Crystal, Symmetry, Case, Functional, Result
tetragonal Sc₂MgSi₂, P4/mbm, "(100) surface plane, Mg termination above Si and, on the other side, Si termination above Sc", DFT-r2SCAN, average surface formation energy 1.52 J m-2; mean tensile surface stress averaged over in-plane directions 1.3 N/m
NiV2S4, C2/m, "(100) surface, ending in S over S and V and, on the other side, ending in Ni over S", DFT-r2SCAN, average surface formation energy 0.77 J m-2; mean tensile surface stress averaged over in-plane directions 0.3 N/m
LaTaON2, Fmmm, "(001) surface, ending in TaON over LaN and, on the other side, ending in LaN over TaON", DFT-r2SCAN, average surface formation energy 1.52 J m-2; filled surface-state level above Ev 0.23 eV; mean tensile surface stress averaged over in-plane directions 0.4 N/m
Y3Mg3Ir2Ag, P-62m, "(11-20) surface, ending in Mg over 2 Y and, on the other side, ending in 2 Mg over Ir2Ag", DFT-r2SCAN, average surface formation energy 1.12 J m-2; mean tensile surface stress averaged over in-plane directions 1.6 N/m
monoclinic SrCu(SeO₃)₂, C2/c, "(201) surface plane, half a layer of Sr termination above SeO", DFT-r2SCAN, average surface formation energy 0.34 J m-2; filled surface-state level above Ev 0.36 eV; mean tensile surface stress averaged over in-plane directions -0.2 N/m
orthorhombic Y₂ScIrGa₃Ge₂, Amm2, "(001) surface plane, 2 Ga termination above Ir and, on the other side, Ga termination above 2 Y", DFT-r2SCAN, average surface formation energy 1.20 J m-2; mean tensile surface stress averaged over in-plane directions 0.7 N/m
hexagonal GdZnIn, P6₃/mmc, "(0001) surface plane, ZnIn termination above Gd and, on the other side, Gd termination above ZnIn", DFT-r2SCAN, average surface formation energy 1.07 J m-2; mean tensile surface stress averaged over in-plane directions 0.4 N/m
cubic SrPt₄Ag, F4̄3m, "(111) surface plane, half a layer of Ag termination above Pt and, on the other side, half a layer of Ag termination above 3 Pt", DFT-r2SCAN, average surface formation energy 1.38 J m-2; mean tensile surface stress averaged over in-plane directions 1.4 N/m
orthorhombic EuNi₅As₃, Cmcm, "(001) surface plane, half a layer of Ni termination above Ni and As and, on the other side, half a layer of Ni termination above EuAs", DFT-r2SCAN, average surface formation energy 1.46 J m-2; mean tensile surface stress averaged over in-plane directions 0.4 N/m
cubic Laves phase HoIr₂, -, "(111) surface plane, Ir termination above Ho and, on the other side, Ho termination above 3 Ir", DFT-r2SCAN, average surface formation energy 2.25 J m-2; mean tensile surface stress averaged over in-plane directions 3.3 N/m
BiRu2O7, I212121, "(011) surface, ending in half a plane of O over O, pattern: 2 of 2 that end so", DFT-r2SCAN, average surface formation energy 0.67 J m-2; mean tensile surface stress averaged over in-plane directions 0.3 N/m
hexagonal Ni₃Cu, P6̄m2, "(101̄1) surface plane, Ni termination above Ni and Cu and, on the other side, Ni termination above Cu", DFT-r2SCAN, average surface formation energy 2.15 J m-2; mean tensile surface stress averaged over in-plane directions 1.8 N/m
hexagonal Sc₃O, P6₃/mcm, "(0001) surface plane, O termination above 3 Sc and, on the other side, 3 Sc termination above O", DFT-r2SCAN, average surface formation energy 1.56 J m-2; mean tensile surface stress averaged over in-plane directions 0.2 N/m
tetragonal Rh₂CoSn, I4/mmm, "(101) surface plane, Sn termination above Rh and, on the other side, Rh termination above Co", DFT-r2SCAN, average surface formation energy 1.96 J m-2; mean tensile surface stress averaged over in-plane directions 3.3 N/m
orthorhombic ZrMnIr, Imma, "(011) surface plane, Mn₂Ir termination above Zr and, on the other side, Zr termination above Ir", DFT-r2SCAN, average surface formation energy 2.30 J m-2; mean tensile surface stress averaged over in-plane directions 1.3 N/m
tetragonal TiMo₅Si₂, P4̄m2, "(110) surface plane, 2 Si termination above 2 Mo and, on the other side, 2 Mo termination above TiMo", DFT-r2SCAN, average surface formation energy 2.91 J m-2; mean tensile surface stress averaged over in-plane directions 2.7 N/m